Pd3B contact on BP (001) by r2SCAN with HSE06 band edges (remark: this method failed its lab check) → φ_Bn 1.38 eV, φ_Bp 0.57 eV
P-6m2 TaN(10-10) on I-43d Bi4Si3O12(110) by r2SCAN+rVV10 (remark: this method failed a lab check: work of separation) → ideal work of separation (W_sep) 0.81 J m-2
hexagonal MoS2 (0001) covered by Mg (0001) by r2SCAN+rVV10 with HSE06 band edges (remark: this method failed a lab check: a barrier's change between two metals on one substrate) → φ_Bn 0.49 eV, φ_Bp 0.96 eV
Zr2InN (0001)/GaAsO4 (0001) interface by r2SCAN+rVV10 → shortest nearest-neighbor distance across the interface 2.04 Å, interface dipole potential -0.14 eV